HSE06 hybrid DFT gives C on N's site next to Zr on Al's site in wurtzite AlN in P63mc (charge -1, spin 1/2, about Cs symmetry, nucleus: Al with 4 N at 1.84 to 1.90 Å, 3.22 Å from the atom with the most spin, mean of 2 alike) (remark: the isotropic part lacks core polarization) an isotropic ²⁷Al hyperfine coupling a of 46.1 MHz and an axial ²⁷Al hyperfine coupling b (A∥ = a + 2b) of 2.17 MHz.